Simulation summary

Within LAK on r2SCAN geometries, an O atom (bonded to 1 In, 1 Ga and 2 Zn at 1.81 to 2.19 Å) in amorphous InGaZnO₄ generated with a cooling rate of 3 K/ps (defect-free, quenched sample 8) (remark: such values missed their lab check; a learned potential made the glass; the sign means little, as η is near 1) is found to have a quadrupole coupling C_Q of ¹⁷O of 2.53 MHz.